When hexagonal RhRu6Pt in P-6m2 (at the lattice parameters of RhCo6Pt) is calculated with LDA, the density of states within about 0.2 eV of the Fermi energy is 0.779 states/eV per atom.